{"formula": "ZrTiCo₂", "sg": "Fm3̄m, #225", "case": "spin polarisation off", "xc": "DFT (r2SCAN)", "shear elastic modulus [GPa]": 18, "elastic modulus [GPa]": 53}
{"formula": "GdCd₂", "sg": "P6/mmm, #191", "xc": "DFT (r2SCAN)", "shear elastic modulus [GPa]": 30.8, "elastic modulus [GPa]": 79}